First-principles data

At the r2SCAN+rVV10 level, BaMnCuAsTe [P4/nmm, tetragonal] shows an E_form of -0.91 eV atom⁻¹. According to r2SCAN, Mg2MnWN4 [I4/mmm, tetragonal] has an E_form of -0.76 eV atom⁻¹. According to r2SCAN+U, LiNbO3-type nickel titanium trioxide has an E_form of -2.47 eV atom⁻¹. When NiTiO3 (R-3) is measured, the formation enthalpy is -287.35 kcal/mol (298 K). According to r2SCAN, InTa2N2 [P-3m1, trigonal] has an E_form of -0.74 eV atom⁻¹. According to rev-vdW-DF2, Bi4PoTe4Se [C2/m, monoclinic] has an E_form of -0.22 eV atom⁻¹. According to r2SCAN, BaZrO2 [P42/mmc, tetragonal] has an E_form of -2.84 eV atom⁻¹. According to HSE06, SnNbO3F [Pna21, orthorhombic] has an E_form of -2.28 eV atom⁻¹. At the r2SCAN level, HfSi2N4 [C2/c, monoclinic] shows an E_form of -1.39 eV atom⁻¹. According to r2SCAN, ScS2 [P2/c, monoclinic] has an E_form of -1.80 eV atom⁻¹. At the r2SCAN+rVV10 level, CrNb2Se4 [P-3m1, trigonal] shows an E_form of -0.89 eV atom⁻¹. At the r2SCAN level, V3Mn4Ga [R3, rhombohedral] shows an E_form of -0.17 eV atom⁻¹. At the HSEsol level, VO [Pmmn] shows an E_form of -2.50 eV atom⁻¹. In the lab, VO (face-centred cubic, Fm-3m) shows a formation enthalpy of -431.8 kJ/mol (298 K).